DFT results

rev-vdW-DF2 run on hydroxylated α-quartz SiO2(0001) with 9.7 geminal Si–OH per nm², band of the Si-O stretch of OH bonded to Si (mixed with the motion of the slab's own bonds; the higher in wavenumber of 2 such; one mode per cell) at the reacting site after the step O-H* + SiMe3(NMe2) → O-SiMe3* + HNMe2, 1.4 nm² surface cell (remark: such values missed their lab check in r2SCAN+rVV10; the product may have lower forms) finished: band position (harmonic approximation) = 992 cm⁻¹